Computed values

Calculations on Nb on W's site beside N on Se's site in free-standing monolayer 2H-WSe2 with r2SCAN+rVV10 yield an equilibrium charge state at midgap of -1 e.
Calculations on substitutional Nb on the Mo site with an adjacent H adatom in freestanding single-layer 2H-MoS$_{2}$ with dielectric-dependent range-separated hybrid r2SCAN yield an equilibrium charge state at midgap of 0.00 e, a q$_{max}$ (stable charge states) of 1 e and a most negative thermodynamically stable charge of -1 e.